Computed values

## AlGa2As3 in P3m1
PET-OMAD-S (machine-learned potential) results
lowest zone-center optical phonon frequency (negative if imaginary): 52.96 cm^-1

## NaLiSiH6 in F-43m, +1% uniaxial strain along [111], other dimensions held
PET-OMAD-S (machine-learned potential) results
lowest zone-center optical phonon frequency (negative if imaginary): -149.5 cm^-1

## CaZnRh$_{4}$O$_{8}$ (calcium zinc rhodium oxide) in No. 216
MACE-MPA-0 (machine-learned potential) results
lowest zone-center optical phonon frequency (negative if imaginary): 127.8 cm^-1

## SnSiC$_{2}$ in No. 156, ε$_{biax}$ = -2.25% in the (0001) plane, all other strains zero
PBEsol results
lowest zone-center optical phonon frequency (negative if imaginary): 162.0 cm^-1

## GaCuS$_{2}$ (gallium copper sulfide) in No. 156
PET-OMAD-S (machine-learned potential) results
lowest zone-center optical phonon frequency (negative if imaginary): 50.29 cm^-1

## WMoS2Se2, sheet, +0.8% uniaxial strain along a shortest lattice vector
r2SCAN results
lowest zone-center optical phonon frequency (negative if imaginary): 117.4 cm^-1

## magnesium dichloride in No. 58
PBEsol results
lowest zone-center optical phonon frequency (negative if imaginary): 56.43 cm^-1

## La$_{2}$Mn$_{2}$I (lanthanum manganese iodide) in No. 187
PET-OMat-S (machine-learned potential) results
lowest zone-center optical phonon frequency (negative if imaginary): 24.66 cm^-1

## CeRu2Si2 in I4/mmm
PBEsol results
lowest zone-center optical phonon frequency (negative if imaginary): 118.0 cm^-1

## Hf-Ag compound Hf$_{2}$Ag in No. 139
r2SCAN results
lowest zone-center optical phonon frequency (negative if imaginary): 106.5 cm^-1

## Hf$_{3}$ZrO$_{8}$ (hafnium zirconium oxide) in No. 25, external pressure of 6 GPa
MACE-MPA-0+D3(BJ) (machine-learned potential) results
lowest zone-center optical phonon frequency (negative if imaginary): 87.82 cm^-1

## TaN in P63/mmc
r2SCAN results
lowest zone-center optical phonon frequency (negative if imaginary): 121.1 cm^-1

## AgAl in P-6m2
PET-OMat-S (machine-learned potential) results
lowest zone-center optical phonon frequency (negative if imaginary): 137.4 cm^-1

## lithium niobite in No. 194, under biaxial strain of -1% in the (0001) plane
PBE results
lowest zone-center optical phonon frequency (negative if imaginary): 67.25 cm^-1
mean high-frequency relative permittivity: 8.500

## BaPb$_{3}$Al$_{2}$Bi$_{2}$O$_{12}$ in No. 107
PBEsol results
lowest zone-center optical phonon frequency (negative if imaginary): -100.0 cm^-1

## LaCuOS in P4/nmm, +2% biaxial strain in the (001) plane, other dimensions held
PBEsol results
lowest zone-center optical phonon frequency (negative if imaginary): 59.70 cm^-1
mean high-frequency relative permittivity: 7.606
direction-averaged n(0): 2.758

## B1 aluminum nitride, under biaxial strain of -2% in the (001) plane
MEAM (force field) results
lowest zone-center optical phonon frequency (negative if imaginary): 296.0 cm^-1

## Ni4TiSiO8 in F-43m
MACE-MPA-0 (machine-learned potential) results
lowest zone-center optical phonon frequency (negative if imaginary): 139.2 cm^-1

## Al$_{4}$AsSb$_{3}$ in No. 160, under biaxial strain of +3% in the (0001) plane
PBEsol results
lowest zone-center optical phonon frequency (negative if imaginary): 42.84 cm^-1

## Ca-Mg-Bi compound CaMg$_{2}$Bi$_{2}$ in No. 164
PET-OMAD-S (machine-learned potential) results
lowest zone-center optical phonon frequency (negative if imaginary): 57.94 cm^-1

## MgSnN2 in P3m1, on the lattice of MgGeN2
PBEsol results
lowest zone-center optical phonon frequency (negative if imaginary): 83.59 cm^-1

## Cd$_{2}$SeTe in No. 115, ε$_{biax}$ = -2.4% in the (001) plane, all other strains zero
bond-order (force field) results
lowest zone-center optical phonon frequency (negative if imaginary): 80.97 cm^-1

## nitratine (NaNO3) in R-3c, -0.75% biaxial strain in the (0001) plane
PBEsol results
lowest zone-center optical phonon frequency (negative if imaginary): 65.32 cm^-1
mean high-frequency relative permittivity: 2.285
direction-averaged n(0): 1.512
birefringence (n$_{e}$ − n$_{o}$): -0.231
experiment: unstrained NaNO3 (nitratine, R-3c): refractive index 1.5 (at 589 nm, mean refractive index); unstrained NaNO3 (nitratite, R-3c): size of the birefringence 0.251 (at 589 nm, uniaxial negative)

## CdZnO$_{2}$ (cadmium zinc oxide) in No. 160
LDA results
lowest zone-center optical phonon frequency (negative if imaginary): 28.54 cm^-1

## KLiTa2O6 in R32
PBEsol results
lowest zone-center optical phonon frequency (negative if imaginary): -155.9 cm^-1

## MgAgAs-type hafnium nickel tin, uniaxial strain ε = -3% along [111]
PET-MAD-S 1.6 (machine-learned potential) results
lowest zone-center optical phonon frequency (negative if imaginary): 173.2 cm^-1

## HfCrCN in P3m1
MACE-MPA-0 (machine-learned potential) results
lowest zone-center optical phonon frequency (negative if imaginary): 121.6 cm^-1

## Mo$_{2}$S$_{2}$SeTe in No. 156
r2SCAN+rVV10 results
lowest zone-center optical phonon frequency (negative if imaginary): 26.14 cm^-1

## Fe3Co4PtNi4 in Pmm2
SevenNet-0 (machine-learned potential) results
lowest zone-center optical phonon frequency (negative if imaginary): 67.38 cm^-1

## AgSbOS in No. 156
MACE-MPA-0 (machine-learned potential) results
lowest zone-center optical phonon frequency (negative if imaginary): -133.4 cm^-1

## RuIr$_{3}$O$_{8}$ (ruthenium iridium oxide) in No. 148
PBE results
lowest zone-center optical phonon frequency (negative if imaginary): 182.9 cm^-1

## wurtzite gallium antimonide in No. 186
SevenNet-0 (machine-learned potential) results
lowest zone-center optical phonon frequency (negative if imaginary): 47.08 cm^-1